* SiSe (Cmc21): r2SCAN+rVV10 Si root mean square displacement (1D RMSD) at 0 K 0.051 Å, Se root mean square displacement (1D RMSD) at 0 K 0.049 Å
* cobalt arsenide (CoAs) (No. 62): r2SCAN meta-GGA Co root mean square displacement (1D RMSD) at 0 K 0.041 Å, As root mean square displacement (1D RMSD) at 0 K 0.036 Å
* rubidium molybdate (Rb2MoO4) (No. 12): r2SCAN meta-GGA Rb root mean square displacement (1D RMSD) at 0 K 0.053 Å, Mo root mean square displacement (1D RMSD) at 0 K 0.042 Å, O root mean square displacement (1D RMSD) at 0 K 0.074 Å
* orthorhombic magnesium tin nitride: r2SCAN meta-GGA Mg root mean square displacement (1D RMSD) at 0 K 0.050 Å, Sn root mean square displacement (1D RMSD) at 0 K 0.032 Å, N root mean square displacement (1D RMSD) at 0 K 0.052 Å